Simulation summary

PBEsol+DMFT gives ZrCr2AlC2 (P63/mmc) a maximum long-time d-shell magnetic moment in the paramagnetic phase of 1.128 μ_B, a max. d-shell μ_inst of 2.218 μ_B and a quasiparticle mass enhancement of 2.287.

PBEsol+DMFT predicts that Mn2Ga2Si (P-3m1) (-3% biaxial strain in the (0001) plane) has a maximum long-time d-shell magnetic moment in the paramagnetic phase of 1.227 μ_B, a max. d-shell μ_inst of 2.221 μ_B and a quasiparticle mass enhancement of 2.636.